With LAK on r²SCAN geometries, we obtain for an In atom (bonded to 5 O and 1 H; to 6 O without the defect; 1.98 Å from the defect) at an O vacancy holding two H (charge 0; as two H on metals; the missing O was bonded to 2 In and 1 Zn; nearest metals In at 2.0 Å, In at 2.4 Å, Zn at 3.2 Å, Ga at 3.3 Å and Ga at 3.6 Å) in amorphous-phase InGaZnO$_4$ (remark: such values missed their lab check, which had only other elements; a learned potential made the glass) an indium-115 quadrupolar coupling C_Q of 217 MHz.